Formula & Space group & Case & Theory & Result \\
\hline
CoNi4 & Immm & - & PBEsol+DMFT & largest paramagnetic-state d-shell local moment at long times 1.234 μB; largest instantaneous d-shell moment m$_{inst}$ 1.745 μB; mass enhancement m*/m 2.526 \\
carbon diselenide & P4$_2$/mnm & - & optB88-vdW & G$_H$ 1.95 GPa; aggregate Young's modulus Y (VRH) 5.33 GPa; elastic modulus C$_{11}$ 6.98 GPa; elastic modulus C$_{12}$ 5.92 GPa; elastic modulus C$_{13}$ 6.31 GPa \\
Sn2VTe4 & P-1 & - & PBEsol+DMFT & calculated VBM–CBM gap 0.00 eV \\
LaMnAl$_6$ & P4/mmm & antiferromagnetic order between adjacent (001) planes & HSE06 hybrid DFT & mean density of states in a window of roughly ±0.4 eV centred on E$_F$ 0.262 states/eV per atom; maximum local spin moment 3.448 μB \\
HfNi3Si4 & Pm & -1.5% biaxial strain in the (010) plane & DFT (PBEsol) & V/N 13.3 Å^3/atom \\
In$_6$WO$_{12}$ & R$\bar{3}$ & - & DD-RSH-CAM & calculated minimum vertical band gap 4.529 eV \\
TlICl$_6$ & R$\bar{3}$m & - & r2SCAN meta-GGA & hole effective mass (harmonic mean over directions) 2.092 m0 \\
W2Au & I4/mmm & - & TPSS & mean density of states in a window of roughly ±0.2 eV centred on E$_F$ 0.671 states/eV per atom; average Fermi velocity 5.288 10⁵ m/s \\
Al$_4$C$_2$SSe & I$\bar{4}$ & - & SOGGA & bulk elastic modulus 113 GPa \\
Ba$_2$PrRuO$_6$ & P4/mmm & - & MACE-MPA-0 (machine-learned potential) & elastic modulus C$_{44}$ 45.46 GPa; Poisson's ratio (Hill) 0.282; aggregate compressional wave velocity V$_P$ 5.571 km s⁻¹; isotropic aggregate V$_S$ 3.067 km s⁻¹; Debye temperature from elastic constants 400.9 K \\
ScHSSe & Cmc2$_1$ & (010) biaxial strain, ε = +2% & DFT-LDA & electron effective mass 1.02 m0 \\
Y$_2$SeH$_4$ & R$\bar{3}$m & - & HSE06 hybrid DFT & calculated VBM–CBM gap 1.90 eV \\